DFT results

MnFeNi2 in Pmm2, -3.6% uniaxial strain along [100] by MEAM (force field) -> cell volume per atom 11.4 Å^3/atom
LiSbS2 in #15, (100) plane strained biaxially by -1% by GGA-PBEsol -> energy relative to the unstrained structure 1.157 meV atom⁻¹, half-trace of the in-plane stress tensor (compression negative) -0.917 GPa